Computed values

With optB88-vdW//rev-vdW-DF2, we obtain for the reaction CH3C(CH2)CH3* → CH3C(CH2)CH2* + H* on Ru(10-15) (remark: the same calculation in rev-vdW-DF2 missed its lab check) an activation energy (Ea) relative to the adsorbed reactant state of 0.19 eV and an apparent activation energy relative to the gas-phase reactant of -1.58 eV. With rev-vdW-DF2, we obtain for the elementary step *SiCl2N(C(CH3)(NCH(CH3)2))(CH(CH3)2) → *iPr-amd + *SiCl2 on CoSi2(110) (Co/Si-terminated) (iPr-amd: N,N'-diisopropylacetamidinate) (remark: this method missed its lab check) an activation energy (Ea) relative to the adsorbed reactant state of 0.35 eV. With r2SCAN+rVV10//rev-vdW-DF2, we obtain for BHF2* → BF2* + H* on Mo(321) (remark: the same calculation in rev-vdW-DF2 missed its lab check) an activation energy (Ea) relative to the adsorbed reactant state of 0.14 eV and an apparent activation energy relative to the gas-phase reactant of -1.27 eV. With RPBE//rev-vdW-DF2, we obtain for the reaction CH2NC* → CHNC* + H* on Ni(111) an activation energy (Ea) relative to the adsorbed reactant state of 1.15 eV. With RPBE//rev-vdW-DF2, we obtain for the dissociation of adsorbed SiHBr into adsorbed SiBr and adsorbed H on the Si-terminated (021) surface of C49-TiSi2 (indexed with a < c < b) an activation energy (Ea) relative to the adsorbed reactant state of 0.30 eV. With r2SCAN+rVV10//rev-vdW-DF2, we obtain for bond scission in CCCCC* to give CCCC* and C* on a δ-Ni2Si(100) slab terminated by Ni atoms (bulk cell with b < a < c) (remark: the same calculation in rev-vdW-DF2 missed its lab check) an activation energy (Ea) relative to the adsorbed reactant state of 1.29 eV. With r2SCAN+rVV10//rev-vdW-DF2, we obtain for SiClF2(ads) → SiF2(ads) + Cl(ads) on Si-terminated tetragonal WSi2(112) (remark: the same calculation in rev-vdW-DF2 missed its lab check; the saddle has no imaginary mode on a rigid slab; the surface itself rearranges) an activation energy (Ea) relative to the adsorbed reactant state of 0.15 eV. Calculations on the dissociation of adsorbed CNH into adsorbed CN and H on the N/Ti-terminated TiN(100) surface with optB88-vdW//rev-vdW-DF2 (remark: the same calculation in rev-vdW-DF2 missed its lab check) yield an activation energy (Ea) relative to the adsorbed reactant state of 0.66 eV. With RPBE//rev-vdW-DF2, we obtain for the reaction Mo(HN(CH3)2)(N(CH3)2)2N* → Mo(N(CH3)2)2N* + HN(CH3)2* on Mo/N-terminated β-Mo2N(001) (remark: only an estimate, as no saddle converged) an activation energy (Ea) relative to the adsorbed reactant state of 1.08 eV. With RPBE//rev-vdW-DF2, we obtain for the dissociation of adsorbed Al(C2H5)Cl into adsorbed Al(C2H5) and Cl on the Al/Co-terminated CoAl(110) surface an activation energy (Ea) relative to the adsorbed reactant state of 0.15 eV. With optB88-vdW//rev-vdW-DF2, we obtain for CH2CNCH_ads → CH2CNC_ads + H_ads on aluminum-terminated RuAl(100) (remark: the same calculation in rev-vdW-DF2 missed its lab check; the program warned about an electronic state; the barrier may be far too high, as the path may not begin at the reactant's lowest pose) an activation energy (Ea) relative to the adsorbed reactant state of 1.40 eV. Calculations on the dissociation of adsorbed CHNH into adsorbed HCN and H on the Co/Si-terminated CoSi(100) surface with optB88-vdW//rev-vdW-DF2 (remark: the same calculation in rev-vdW-DF2 missed its lab check) yield an activation energy (Ea) relative to the adsorbed reactant state of 1.58 eV. With optB88-vdW//rev-vdW-DF2, we obtain for the reaction SiClCH2CHCH2* → SiCH2CHCH2* + Cl* on Si-terminated NiSi2(111) (remark: the same calculation in rev-vdW-DF2 missed its lab check) an activation energy (Ea) relative to the adsorbed reactant state of 0.57 eV. Calculations on the reaction CH3C(C)N* → CH2C(C)N* + H* on Al-terminated Al3Ta(110) with rev-vdW-DF2 (remark: this method missed its lab check) yield an activation energy (Ea) relative to the adsorbed reactant state of 1.44 eV. Calculations on SiClI_ads → SiCl_ads + I_ads on silicon-terminated Mo3Si(110) with RPBE//rev-vdW-DF2 yield an activation energy (Ea) relative to the adsorbed reactant state of 0.17 eV. Calculations on TiI* → Ti* + I* on Al-terminated Al3Ti(110) with RPBE//rev-vdW-DF2 yield an activation energy (Ea) relative to the adsorbed reactant state of 0.95 eV. With optB88-vdW//rev-vdW-DF2, we obtain for the reaction CH2NH* → CHNH* + H* on Ir(111) (remark: the same calculation in rev-vdW-DF2 missed its lab check; the saddle has no imaginary mode on a rigid slab) an activation energy (Ea) relative to the adsorbed reactant state of 0.77 eV and an apparent activation energy relative to the gas-phase reactant of -1.04 eV. With RPBE//rev-vdW-DF2, we obtain for the surface reaction cyclo[C(CH3)CH2CH2CH2CH](ads) → cyclo[C(CH3)CH2CH2CHCH](ads) + H(ads) on Pt(111) an activation energy (Ea) relative to the adsorbed reactant state of 0.83 eV and an apparent activation energy relative to the gas-phase reactant of 0.82 eV. With RPBE//rev-vdW-DF2, we obtain for the reaction Ir(C2H4)2* → Ir(C2H4)* + C2H4* on Al/Ir-terminated IrAl(110) an activation energy (Ea) relative to the adsorbed reactant state of 0.85 eV. Calculations on the reaction chd* → cyclo[CH2CHCHCHCHCH]* + H* on Co(0001) (chd: 1,3-cyclohexadiene) with r2SCAN+rVV10//rev-vdW-DF2 (remark: the same calculation in rev-vdW-DF2 missed its lab check) yield an activation energy (Ea) relative to the adsorbed reactant state of 0.08 eV and an apparent activation energy relative to the gas-phase reactant of -1.81 eV. With rev-vdW-DF2, we obtain for the reaction AlH(N(CH3)3)* → AlH* + N(CH3)3* on Al-terminated θ-CuAl2(001) (remark: this method missed its lab check) an activation energy (Ea) relative to the adsorbed reactant state of 0.54 eV. Calculations on the reaction Ru(dmbd)(CO)3* → Ru(CH3C(CH)C(CH2)CH3)(CO)3* + H* on Ru/Si-terminated CsCl-type RuSi(110) precovered with 1.2 dmbd per nm² (1.7 nm² cell, dmbd: 2,3-dimethylbutadiene) with r2SCAN+rVV10//rev-vdW-DF2 (remark: the same calculation in rev-vdW-DF2 missed its lab check on clean surfaces' barriers) yield an activation energy (Ea) relative to the adsorbed reactant state of 1.13 eV, an apparent activation energy relative to the gas-phase reactant of 0.29 eV and a transition-state energy relative to that on the clean surface, both referenced to the gas phase of 0.20 eV. With r2SCAN+rVV10//rev-vdW-DF2, we obtain for the SiClF2* → SiF2* + Cl* step on the Si-terminated IrSi(011) slab (axes b < a < c) (remark: the same calculation in rev-vdW-DF2 missed its lab check) an activation energy (Ea) relative to the adsorbed reactant state of 0.05 eV. With r2SCAN+rVV10//rev-vdW-DF2, we obtain for the dissociation of adsorbed CH2CHNH2 into adsorbed CH2CHNH and H on the Al/Ni-terminated NiAl(110) surface (remark: the same calculation in rev-vdW-DF2 missed its lab check) an activation energy (Ea) relative to the adsorbed reactant state of 0.90 eV and an apparent activation energy relative to the gas-phase reactant of -0.20 eV.